## AlSc3O6 (space group R-3)
evGW0 from r2SCAN results
minimum direct band gap (evGW0): 7.76 eV

## TiLi2Cl6 (space group P-31m)
evGW0 from PBE results
minimum direct band gap (evGW0): 5.26 eV

## KBICl3 (space group Cm)
evGW0 from r2SCAN results
minimum direct band gap (evGW0): 7.77 eV

## MgCaS2 (space group R-3m)
evGW0 from PBE results
minimum direct band gap (evGW0): 5.42 eV

## CaSrO2 (space group R-3m)
evGW0 from r2SCAN results
minimum direct band gap (evGW0): 6.47 eV

## ice VIII (water)
evGW0 from r2SCAN results
minimum direct band gap (evGW0): 10.29 eV
experiment: H2O (ice, P63/mmc): optical gap 7.4 eV (ultraviolet absorption edge)

## Na2KPO4 (space group I-42m)
evGW0 from r2SCAN results
minimum direct band gap (evGW0): 8.66 eV

## scandium aluminate perovskite
evGW0 from r2SCAN results
minimum direct band gap (evGW0): 8.33 eV

## Li2BaO2 (space group Pnma)
evGW0 from r2SCAN results
minimum direct band gap (evGW0): 5.85 eV

## SrLi2O2 (space group P-3m1)
evGW0 from r2SCAN results
minimum direct band gap (evGW0): 7.20 eV

## O-form phosphorus pentoxide
evGW0 from r2SCAN results
minimum direct band gap (evGW0): 10.22 eV

## Ca2PO4I (space group Pbcm)
evGW0 from r2SCAN results
minimum direct band gap (evGW0): 7.03 eV

## K2SiCl6 (space group Fm-3m)
evGW0 from r2SCAN results
minimum direct band gap (evGW0): 6.51 eV

## scandium oxysulfide (Sc2O2S) (space group P6_3/mmc)
evGW0 from r2SCAN results
minimum direct band gap (evGW0): 4.58 eV

## LiScO2 (space group I41/amd)
evGW0 from r2SCAN results
minimum direct band gap (evGW0): 7.25 eV